Computed values

Li2(IO3)2(O2) (P1) was studied in HSE06, where its theoretical E_g (direct) equals 3.93 eV.

Within HSE06, Cu2ZnSnSeS3 (P1) is found to have a theoretical E_g (direct) of 1.29 eV, a volumetric mass density of 4.81 g/cm^3 and an energy relative to competing phases of 4 meV per atom.

NaOCN (R3m) was studied in HSE06, where its theoretical E_g (direct) equals 6.17 eV.

Within r2SCAN+U, FeNi3BaO8 (C2/m) is found to have a theoretical E_g (direct) of 1.03 eV.